{"formula": "B4VZr", "sg": "Pbam, #55", "xc": "r2SCAN meta-GGA", "volume [Å³ per atom]": 9}
{"formula": "Nb2Re3Ta2W", "sg": "Pn-3m, #224", "case": "(221) face", "xc": "r2SCAN meta-GGA", "surface energy σ [J/m^2]": 3.6}
{"formula": "AlInO6W", "sg": "P321, #150", "xc": "r²SCAN+rVV10", "crystallographic density Dx [g/cm3]": 7.21, "formation energy with respect to competing phases [meV atom⁻¹]": 16, "cohesive energy [eV atom⁻¹]": 6.04}
{"formula": "Mo3ReSi8", "sg": "Pmn21, #31", "xc": "r2SCAN meta-GGA", "E_form [eV atom⁻¹]": -0.4}
{"formula": "HfLi2MgN4Zr", "sg": "R3m, #160", "xc": "r2SCAN meta-GGA", "bulk modulus K [GPa]": 163}
{"formula": "BaCaCl2H4Sr", "sg": "I4mm, #107", "xc": "HSE06 hybrid DFT", "calculated electronic band gap [eV]": 3.5}
{"formula": "Zr2MoAl3", "sg": "R-3m", "xc": "r2SCAN meta-GGA", "remark": "the magnetic order is undecided", "magnetic moment [μ_B/atom]": 0.1}
{"formula": "CdF16V7", "sg": "Immm, #71", "xc": "r²SCAN+U", "rigidity modulus [GPa]": 27, "elastic modulus (E) [GPa]": 76}
{"formula": "Mn3N", "sg": "Cmcm, #63", "xc": "r2SCAN meta-GGA", "max. atomic moment [μB]": 3.21, "saturation magnetic polarisation Js [T]": 0.78, "absolute spin polarisation at the Fermi level [%]": 13}
{"formula": "Ir2K6O9", "sg": "Cm, #8", "xc": "r2SCAN meta-GGA", "crystallographic density Dx [g/cm3]": 4.21, "formation energy with respect to competing phases [meV atom⁻¹]": 20, "cohesive energy [eV atom⁻¹]": 3.98}
{"formula": "ScNi4As2", "sg": "P42/mnm", "xc": "r2SCAN meta-GGA", "magnetic moment [μ_B/atom]": 0.0}
{"formula": "thortveitite-type As2Mg2O7", "xc": "r²SCAN+rVV10", "bulk modulus K [GPa]": 120}